DFT results

compound & symmetry & functional & paramagnet's gap by DMFT [eV] & mass enhancement by DMFT & electronic heat capacity coefficient γ by DMFT, per formula unit [mJ/(mol K²)] & largest instantaneous local moment along one axis by DMFT [μB] & paramagnet's largest lasting local moment along one axis by DMFT [μB] \\
\hline
Pd$_4$Hf$_3$P$_4$ & Pm, no. 6 & r2SCAN+DMFT at 600 K with a fixed double counting, paramagnetic & 0.0 & 1.00 & 2.2 & 0.77 & 0.00 \\